First-principles data

DFT-LDA predicts that MoOICl₃ in P1, triclinic (remark: doubtful: the cell and its end members may not have kept one structure) has an enthalpy of mixing ΔH_mix from the I4 end members MoOCl₄ and MoOI₄ of 11.46 meV atom⁻¹.